crystal, case, functional, remark, result
"indium gallium oxide (amorphous, 3 In per 1 Ga)", "O atom (bonded to 4 In; 3.64 Å from the defect) at an O vacancy holding one H (charge -1; as H on metal; the missing O was bonded to 4 In; nearest metals Ga at 1.6 Å, In at 2.2 Å, In at 2.3 Å, In at 2.6 Å and In at 3.7 Å)", r²SCAN, "not checked against measurements; a learned potential made the glass; it may ionize in a larger cell; metals trap two of the electrons, and in HSE06 such forms are almost never as stable as charge +1; without the cell's charged background, about 0.2 eV higher per unit of positive charge; with the core hole its sign may differ", "O 1s binding energy shift in the initial-state approximation, relative to the O mean in the pristine film 0.21 eV; initial-state O 1s core-level binding energy shift relative to the same atom in the defect-free structure -0.20 eV"
amorphous oxide with a metal composition of In:Ga:Zn = 3:1:1, "O atom (bonded to 3 In; 3.81 Å from the defect) at an O vacancy (charge +2; the missing O was bonded to 4 In; nearest metals In at 2.3 Å, In at 2.4 Å, In at 2.5 Å, In at 2.6 Å and In at 3.6 Å)", r²SCAN, "not checked against measurements; a learned potential made the glass; without the cell's charged background, about 0.2 eV higher per unit of positive charge; with the core hole its sign may differ", "O 1s binding energy shift in the initial-state approximation, relative to the O mean in the pristine film 0.02 eV; initial-state O 1s core-level binding energy shift relative to the same atom in the defect-free structure 0.10 eV"
amorphous InGaZnO4, "O atom (bonded to 2 In and 1 Ga; 3.27 Å from the defect) at an O vacancy (charge 0; the missing O was bonded to 1 In, 1 Ga and 2 Zn; nearest metals Ga at 1.5 Å, Zn at 1.7 Å, In at 2.3 Å, Zn at 2.6 Å and Zn at 3.3 Å)", r²SCAN, not checked against measurements; a learned potential made the glass; with the core hole its sign may differ, "O 1s binding energy shift in the initial-state approximation, relative to the O mean in the pristine film -0.26 eV; initial-state O 1s core-level binding energy shift relative to the same atom in the defect-free structure 0.07 eV"
"indium gallium oxide (amorphous, 1 In per 1 Ga)", "O atom (bonded to 2 In and 2 Ga; 3.49 Å from the defect) at interstitial H (charge -1; as a hydroxyl; nearest metals Ga at 2.5 Å, Ga at 2.5 Å, Ga at 2.5 Å, In at 2.5 Å and Ga at 3.1 Å)", r²SCAN, "not checked against measurements; a learned potential made the glass; metals trap two of the electrons, and in HSE06 such forms are almost never as stable as charge +1; includes a lasting rearrangement of the glass; without the cell's charged background, about 0.2 eV higher per unit of positive charge; with the core hole its sign may differ", "O 1s binding energy shift in the initial-state approximation, relative to the O mean in the pristine film 0.25 eV; initial-state O 1s core-level binding energy shift relative to the same atom in the defect-free structure -0.23 eV"
"indium gallium oxide (amorphous, 1 In per 5 Ga)", "O atom (bonded to 3 Ga; 3.45 Å from the defect) at interstitial H (charge -1; as a hydroxyl; nearest metals Ga at 2.5 Å, Ga at 2.5 Å, Ga at 2.7 Å, Ga at 3.0 Å and Ga at 3.1 Å)", r²SCAN, "not checked against measurements; a learned potential made the glass; metals trap two of the electrons, and in HSE06 such forms are almost never as stable as charge +1; includes a lasting rearrangement of the glass; without the cell's charged background, about 0.2 eV higher per unit of positive charge; with the core hole its sign may differ", "O 1s binding energy shift in the initial-state approximation, relative to the O mean in the pristine film -0.07 eV; initial-state O 1s core-level binding energy shift relative to the same atom in the defect-free structure -0.11 eV"
amorphous oxide with a metal composition of In:Ga:Zn = 4:2:3, "O atom (bonded to 2 In and 2 Zn; 3.62 Å from the defect) at interstitial H (charge -1; as a hydroxyl; nearest metals Zn at 2.4 Å, Zn at 2.6 Å, Ga at 2.7 Å, In at 2.8 Å and In at 2.8 Å)", r²SCAN, "not checked against measurements; a learned potential made the glass; metals trap two of the electrons, and in HSE06 such forms are almost never as stable as charge +1; without the cell's charged background, about 0.2 eV higher per unit of positive charge; with the core hole its sign may differ", "O 1s binding energy shift in the initial-state approximation, relative to the O mean in the pristine film -0.07 eV; initial-state O 1s core-level binding energy shift relative to the same atom in the defect-free structure -0.01 eV"
amorphous In-Ga-Zn oxide (In:Ga:Zn = 1:1:4), "O atom (neighbours Ga at 1.83 Å (which has 3 O), Zn at 1.90 Å (4 O), Zn at 2.02 Å (5 O); 2.44 Å from the defect) at an O vacancy holding one H (charge -1; as H on metal; the missing O was bonded to 2 Ga and 1 Zn; nearest metals Ga at 1.8 Å, Zn at 1.9 Å, Ga at 2.7 Å, Ga at 3.1 Å and Ga at 3.4 Å)", r²SCAN, "not checked against measurements; a learned potential made the glass; it may ionize in a larger cell; metals trap two of the electrons, and in HSE06 such forms are almost never as stable as charge +1; without the cell's charged background, about 0.2 eV higher per unit of positive charge; with the core hole its sign may differ", "O 1s binding energy shift in the initial-state approximation, relative to the O mean in the pristine film -0.72 eV; initial-state O 1s core-level binding energy shift relative to the same atom in the defect-free structure -0.37 eV"
amorphous oxide with a metal composition of In:Ga:Zn = 5:1:6, "O atom (bonded to 1 In and 3 Zn; 2.87 Å from the defect) at interstitial H (charge -1; as a hydroxyl; nearest metals In at 2.2 Å, Zn at 2.4 Å, Zn at 2.5 Å, In at 2.5 Å and In at 2.9 Å)", r²SCAN, "not checked against measurements; a learned potential made the glass; metals trap two of the electrons, and in HSE06 such forms are almost never as stable as charge +1; includes a lasting rearrangement of the glass; without the cell's charged background, about 0.2 eV higher per unit of positive charge; with the core hole its sign may differ", "O 1s binding energy shift in the initial-state approximation, relative to the O mean in the pristine film 0.40 eV; initial-state O 1s core-level binding energy shift relative to the same atom in the defect-free structure 0.09 eV"
amorphous oxide with a metal composition of In:Ga:Zn = 2:1:1, "O atom (bonded to 4 In; 2.78 Å from the defect) at interstitial H (charge +1; as a hydroxyl; nearest metals Zn at 2.5 Å, In at 2.7 Å, In at 2.8 Å, In at 3.2 Å and In at 3.2 Å)", r²SCAN, "not checked against measurements; a learned potential made the glass; without the cell's charged background, about 0.2 eV higher per unit of positive charge; with the core hole its sign may differ", "O 1s binding energy shift in the initial-state approximation, relative to the O mean in the pristine film 0.57 eV; initial-state O 1s core-level binding energy shift relative to the same atom in the defect-free structure 0.24 eV"
"indium zinc oxide (amorphous, 1 In per 1 Zn)", "O atom (neighbours Zn at 1.94 Å (which has 4 O), In at 2.09 Å (5 O), In at 2.24 Å (6 O), Zn at 2.27 Å (4 O); 1.68 Å from the defect) at an O vacancy (charge +2; the missing O was bonded to 1 In and 3 Zn; nearest metals Zn at 1.9 Å, In at 2.1 Å, Zn at 2.2 Å, Zn at 3.1 Å and Zn at 3.2 Å)", r²SCAN, "not checked against measurements; a learned potential made the glass; without the cell's charged background, about 0.2 eV higher per unit of positive charge; with the core hole its sign may differ", "O 1s binding energy shift in the initial-state approximation, relative to the O mean in the pristine film 0.76 eV; initial-state O 1s core-level binding energy shift relative to the same atom in the defect-free structure 0.76 eV"
amorphous oxide with a metal composition of In:Ga:Zn = 5:1:3, "O atom (bonded to 3 In and 1 Zn; 3.53 Å from the defect) at an O vacancy (charge +2; the missing O was bonded to 3 In and 1 Zn; nearest metals Zn at 2.1 Å, In at 2.5 Å, In at 2.8 Å, In at 2.9 Å and Zn at 3.2 Å)", r²SCAN, "not checked against measurements; a learned potential made the glass; includes a lasting rearrangement of the glass; without the cell's charged background, about 0.2 eV higher per unit of positive charge; with the core hole its sign may differ", "O 1s binding energy shift in the initial-state approximation, relative to the O mean in the pristine film 0.25 eV; initial-state O 1s core-level binding energy shift relative to the same atom in the defect-free structure -0.17 eV"
amorphous oxide with a metal composition of In:Ga:Zn = 1:2:1, "O atom (bonded to 3 In and 1 Ga; 3.60 Å from the defect) at an O vacancy holding two H (charge +2; as one H on metal and a hydroxyl; the missing O was bonded to 1 In, 2 Ga and 1 Zn; nearest metals Ga at 1.7 Å, Ga at 2.2 Å, In at 2.4 Å, Zn at 2.5 Å and Zn at 3.6 Å)", r²SCAN, "not checked against measurements; a learned potential made the glass; without the cell's charged background, about 0.2 eV higher per unit of positive charge; with the core hole its sign may differ", "O 1s binding energy shift in the initial-state approximation, relative to the O mean in the pristine film 0.23 eV; initial-state O 1s core-level binding energy shift relative to the same atom in the defect-free structure 0.06 eV"
amorphous Ga-Zn oxide (Ga:Zn = 1:2), "O atom (bonded to 4 Zn; 2.77 Å from the defect) at an O vacancy holding two H (charge 0; as two H on metals; the missing O was bonded to 2 Ga and 1 Zn; nearest metals Ga at 1.8 Å, Zn at 2.0 Å, Zn at 2.5 Å, Zn at 2.6 Å and Zn at 3.5 Å)", r²SCAN, not checked against measurements; a learned potential made the glass; includes a lasting rearrangement of the glass; with the core hole its sign may differ, "O 1s binding energy shift in the initial-state approximation, relative to the O mean in the pristine film -0.03 eV; initial-state O 1s core-level binding energy shift relative to the same atom in the defect-free structure -0.12 eV"
"indium zinc oxide (amorphous, 1 In per 2 Zn)", "O atom (bonded to 1 In and 3 Zn; 2.60 Å from the defect) at interstitial H (charge -1; as H on metal; nearest metals Zn at 1.7 Å, Zn at 1.8 Å, In at 2.1 Å, Zn at 3.1 Å and Zn at 3.7 Å)", r²SCAN, "not checked against measurements; a learned potential made the glass; usually not the lowest form at this charge; without the cell's charged background, about 0.2 eV higher per unit of positive charge; with the core hole its sign may differ", "O 1s binding energy shift in the initial-state approximation, relative to the O mean in the pristine film -0.01 eV; initial-state O 1s core-level binding energy shift relative to the same atom in the defect-free structure -0.28 eV"
amorphous oxide with a metal composition of In:Ga:Zn = 2:2:1, "O atom (bonded to 1 In, 2 Ga and 1 Zn; 3.07 Å from the defect) at interstitial H (charge -1; as H on metal; nearest metals Zn at 1.6 Å, In at 2.3 Å, In at 2.6 Å, Ga at 3.4 Å and In at 3.6 Å)", r²SCAN, "not checked against measurements; a learned potential made the glass; usually not the lowest form at this charge; without the cell's charged background, about 0.2 eV higher per unit of positive charge; with the core hole its sign may differ", "O 1s binding energy shift in the initial-state approximation, relative to the O mean in the pristine film 0.16 eV; initial-state O 1s core-level binding energy shift relative to the same atom in the defect-free structure -0.06 eV"
amorphous In-Ga-Zn oxide (In:Ga:Zn = 2:1:3), "O atom (bonded to 2 In and 1 Ga; 2.83 Å from the defect) at an O vacancy holding two H (charge +2; as one H on metal and a hydroxyl; the missing O was bonded to 1 In and 3 Zn; nearest metals Zn at 1.7 Å, Zn at 2.2 Å, Zn at 2.2 Å, In at 2.5 Å and Zn at 3.0 Å)", r²SCAN, "not checked against measurements; a learned potential made the glass; without the cell's charged background, about 0.2 eV higher per unit of positive charge; with the core hole its sign may differ", "O 1s binding energy shift in the initial-state approximation, relative to the O mean in the pristine film 0.19 eV; initial-state O 1s core-level binding energy shift relative to the same atom in the defect-free structure 0.13 eV"
amorphous In-Ga-Zn oxide (In:Ga:Zn = 1:1:2), "O atom (bonded to 1 In and 3 Zn; 3.13 Å from the defect) at an O vacancy holding one H (charge +1; as H on metal; the missing O was bonded to 1 In, 1 Ga and 2 Zn; nearest metals Zn at 1.9 Å, Zn at 1.9 Å, In at 2.3 Å, Ga at 2.9 Å and Ga at 3.6 Å)", r²SCAN, "not checked against measurements; a learned potential made the glass; without the cell's charged background, about 0.2 eV higher per unit of positive charge; with the core hole its sign may differ", "O 1s binding energy shift in the initial-state approximation, relative to the O mean in the pristine film 0.38 eV; initial-state O 1s core-level binding energy shift relative to the same atom in the defect-free structure 0.00 eV"
amorphous oxide with a metal composition of In:Ga:Zn = 1:3:2, "O atom (bonded to 2 Ga and 1 Zn; 3.23 Å from the defect) at an O vacancy (charge 0; the missing O was bonded to 1 In, 1 Ga and 2 Zn; nearest metals Ga at 1.5 Å, Zn at 1.5 Å, Zn at 2.3 Å, In at 2.7 Å and Ga at 3.4 Å)", r²SCAN, not checked against measurements; a learned potential made the glass; with the core hole its sign may differ, "O 1s binding energy shift in the initial-state approximation, relative to the O mean in the pristine film 0.07 eV; initial-state O 1s core-level binding energy shift relative to the same atom in the defect-free structure -0.17 eV"
"indium zinc oxide (amorphous, 2 In per 1 Zn)", "O atom (bonded to 2 In and 1 Zn; 2.94 Å from the defect) at interstitial H (charge +1; as a hydroxyl; nearest metals In at 2.4 Å, In at 2.7 Å, In at 2.8 Å, In at 2.9 Å and In at 3.3 Å)", r²SCAN, "not checked against measurements; a learned potential made the glass; without the cell's charged background, about 0.2 eV higher per unit of positive charge; with the core hole its sign may differ", "O 1s binding energy shift in the initial-state approximation, relative to the O mean in the pristine film -0.35 eV; initial-state O 1s core-level binding energy shift relative to the same atom in the defect-free structure 0.12 eV"
amorphous oxide with a metal composition of In:Ga:Zn = 10:1:1, "O atom (bonded to 4 In; 3.58 Å from the defect) at interstitial H (charge -1; as a hydroxyl; nearest metals In at 2.6 Å, In at 2.6 Å, In at 2.6 Å, In at 2.7 Å and In at 3.4 Å)", r²SCAN, "not checked against measurements; a learned potential made the glass; it may ionize in a larger cell; metals trap two of the electrons, and in HSE06 such forms are almost never as stable as charge +1; without the cell's charged background, about 0.2 eV higher per unit of positive charge; with the core hole its sign may differ", "O 1s binding energy shift in the initial-state approximation, relative to the O mean in the pristine film 0.93 eV; initial-state O 1s core-level binding energy shift relative to the same atom in the defect-free structure -0.29 eV"
amorphous In-Ga-Zn oxide (In:Ga:Zn = 1:4:1), "O atom (bonded to 2 In and 2 Ga; 3.34 Å from the defect) at interstitial H (charge -1; as H on metal; nearest metals In at 1.9 Å, In at 2.0 Å, Zn at 2.8 Å, In at 2.9 Å and Ga at 3.2 Å)", r²SCAN, "not checked against measurements; a learned potential made the glass; usually not the lowest form at this charge; without the cell's charged background, about 0.2 eV higher per unit of positive charge; with the core hole its sign may differ", "O 1s binding energy shift in the initial-state approximation, relative to the O mean in the pristine film 0.24 eV; initial-state O 1s core-level binding energy shift relative to the same atom in the defect-free structure -0.33 eV"
amorphous oxide with a metal composition of In:Ga:Zn = 4:1:1, "O atom (bonded to 2 In, 1 Ga and 1 Zn; 3.90 Å from the defect) at interstitial H (charge -1; as H on metal; nearest metals In at 1.8 Å, In at 2.5 Å, In at 2.9 Å, Zn at 3.3 Å and Zn at 3.5 Å)", r²SCAN, "not checked against measurements; a learned potential made the glass; usually not the lowest form at this charge; includes a lasting rearrangement of the glass; without the cell's charged background, about 0.2 eV higher per unit of positive charge; with the core hole its sign may differ", "O 1s binding energy shift in the initial-state approximation, relative to the O mean in the pristine film 0.18 eV; initial-state O 1s core-level binding energy shift relative to the same atom in the defect-free structure -0.09 eV"
a-Al₂O₃-coated a-InGaZn₄O₇, model's only O atom bonded to three In in the amorphous InGaZn4O7 in a stack, PBEsol on HSE06 geometries, atoms' shifts narrowly missed their lab check; one small model of the interface, initial-state O 1s core-level shift relative to the mean line inside amorphous InGaZn₄O₇ -0.42 eV
"indium gallium oxide (amorphous, 1 In per 2 Ga)", "O atom (bonded to 2 In and 2 Ga; 3.62 Å from the defect) at interstitial H (charge +1; as a hydroxyl; nearest metals Ga at 2.3 Å, In at 2.5 Å, Ga at 2.7 Å, Ga at 2.8 Å and In at 3.1 Å)", r²SCAN, "not checked against measurements; a learned potential made the glass; without the cell's charged background, about 0.2 eV higher per unit of positive charge; with the core hole its sign may differ", "O 1s binding energy shift in the initial-state approximation, relative to the O mean in the pristine film -0.04 eV; initial-state O 1s core-level binding energy shift relative to the same atom in the defect-free structure 0.10 eV"
amorphous In-Zn oxide (In:Zn = 1:3), "O atom (bonded to 1 In and 3 Zn; 3.61 Å from the defect) (the lower in shift of 2 such) at an O vacancy holding two H (charge +2; as one H on metal and a hydroxyl; the missing O was bonded to 1 In and 3 Zn; nearest metals Zn at 2.0 Å, Zn at 2.3 Å, Zn at 2.4 Å, In at 2.4 Å and Zn at 3.2 Å)", r²SCAN, "not checked against measurements; a learned potential made the glass; without the cell's charged background, about 0.2 eV higher per unit of positive charge; with the core hole its sign may differ", "O 1s binding energy shift in the initial-state approximation, relative to the O mean in the pristine film 0.07 eV; initial-state O 1s core-level binding energy shift relative to the same atom in the defect-free structure 0.50 eV"
am-Ga₂O₃, "O atom (bonded to 3 Ga; 3.95 Å from the defect) at interstitial H (charge -1; as a hydroxyl; nearest metals Ga at 2.4 Å, Ga at 2.7 Å, Ga at 2.8 Å, Ga at 2.9 Å and Ga at 3.1 Å)", r²SCAN, "not checked against measurements; a learned potential made the glass; metals trap two of the electrons, and in HSE06 such forms are almost never as stable as charge +1; without the cell's charged background, about 0.2 eV higher per unit of positive charge; with the core hole its sign may differ", "O 1s binding energy shift in the initial-state approximation, relative to the O mean in the pristine film 0.07 eV; initial-state O 1s core-level binding energy shift relative to the same atom in the defect-free structure 0.09 eV"